Simulation summary

Task: estimate the DFT-PBEsol result for Co at the Σ11 (113)[1-10] symmetric tilt grain boundary in fcc Rh (one solute atom per 0.84 nm²) (remark: the same calculation in r2SCAN missed its lab check).
Answer: segregation energy at the preferred site with respect to the substitutional position in bulk Rh (negative = exothermic) -0.09 eV